CH₂C(C)C(C)CHCHC adsorbate on Ru(0001); rev-vdW-DF2; minimum adsorbate–surface C–Ru distance 1.99 angstrom; d_max(C-C) within the adsorbate 1.49 angstrom